Within B2GP-PLYP-D3(BJ)//ωB97X-D3(BJ), the gas-phase dissociative ionization e⁻ + BrCN → CN⁺ + Br + 2 e⁻ (parent molecule: cyanogen bromide) (remark: this method's mean absolute error is over its lab check's limit) is found to have a thermodynamic threshold (T = 0 K) of 17.89 eV. the gas-phase dissociative electron attachment e⁻ + Ni(MeCp) → Ni + MeCp⁻ was studied in CCSD(T)//ωB97X-D3(BJ) (remark: not checked against measurements), where its thermodynamic threshold (T = 0 K) equals 1.52 eV.